Q: What does HISS give for Hf4TaC5 (space group No. 87)?
A: The density of states within about 0.2 eV of the Fermi energy is 0.121 states/eV per atom.

Task: estimate the LDA result for MnCo2Al (space group Fm-3m) (-0.75% biaxial strain in the (001) plane).
Answer: density of states within about 0.2 eV of the Fermi energy 0.531 states/eV per atom, Fermi velocity averaged over the Fermi surface 1.488 10⁵ m/s, spin polarisation near the Fermi level 89.22 %, largest local magnetic moment (spin contribution) 2.457 Bohr magnetons, E_MCA (positive: easy axis, negative: easy plane) 0.017 meV/atom and magneto-crystalline anisotropy energy (MAE) per volume (positive values favour an easy axis) 0.254 MJ/m³

Task: estimate the rev-vdW-DF2 result for Lu2Pt5Si2 (space group No. 123).
Answer: density of states within about 0.2 eV of the Fermi energy 0.339 states/eV per atom

Q: What does LDA give for Tl2NbBr6 (space group No. 12)?
A: The density of states within about 0.2 eV of the Fermi energy is 1.018 states/eV per atom.

Task: estimate the LDA result for YCrFeCoC (space group No. 47) (-4.5% (001) biaxial strain, out-of-plane dimension fixed).
Answer: density of states within about 0.2 eV of the Fermi energy 0.905 states/eV per atom and largest local magnetic moment (spin contribution) 0.000 Bohr magnetons

Q: What does LAK give for CrCo (space group No. 62)?
A: The density of states within about 0.2 eV of the Fermi energy is 1.132 states/eV per atom.

Q: What does rev-vdW-DF2 give for Sr2IrO4 (distrontium iridium tetroxide) (space group No. 139) (15 GPa)?
A: The density of states within about 0.2 eV of the Fermi energy is 0.467 states/eV per atom.

Q: What does HSE06 give for LaVMnP2 (space group I-4m2) (on the lattice of SrVMnP2) (remark: doubtful)?
A: The density of states within about 0.2 eV of the Fermi energy is 0.266 states/eV per atom, the spin polarisation near the Fermi level is 11.42 % and the largest local magnetic moment (spin contribution) is 3.702 Bohr magnetons.

Task: estimate the HSE06 result for Pt3Ni3Zn2 (space group No. 47).
Answer: density of states within about 0.2 eV of the Fermi energy 0.308 states/eV per atom, spin polarisation near the Fermi level -32.00 % and largest local magnetic moment (spin contribution) 1.046 Bohr magnetons

Task: estimate the PBEsol+SOC result for Ni7Cu2 (space group No. 189).
Answer: density of states within about 0.2 eV of the Fermi energy 1.671 states/eV per atom, largest local magnetic moment (spin contribution) 0.649 Bohr magnetons and largest single-atom μ_orb (magnitude) 0.056 Bohr magnetons

Task: estimate the mTASK result for SbO2 (antimony tetroxide) (space group No. 141) (fixed BiO2 cell).
Answer: density of states within about 0.2 eV of the Fermi energy 0.176 states/eV per atom

Task: estimate the r2SCAN result for Sc4Sb2PS (space group No. 123) (fixed Sc4Sb2PSe cell).
Answer: density of states within about 0.2 eV of the Fermi energy 0.277 states/eV per atom

Q: What does LDA give for Ti2NiAl3 (space group R-3m) (on the lattice of Hf2NiAl3)?
A: The density of states within about 0.2 eV of the Fermi energy is 1.207 states/eV per atom and the largest local magnetic moment (spin contribution) is 0.000 Bohr magnetons.

Q: What does HSE06 give for La2Cu2AlGa5 (space group Amm2) (+1.2% uniaxial strain along [001])?
A: The density of states within about 0.2 eV of the Fermi energy is 0.268 states/eV per atom, the strain-induced change in total energy is 0.645 meV/atom and the uniaxial stress (tension positive) is 0.847 GPa.

Q: What does revTPSS give for Au2In2Sb (space group P3m1) (at 3 GPa)?
A: The density of states within about 0.2 eV of the Fermi energy is 0.390 states/eV per atom.

Q: What does WC give for Au2CuIn4 (space group R-3m)?
A: The density of states within about 0.2 eV of the Fermi energy is 0.387 states/eV per atom.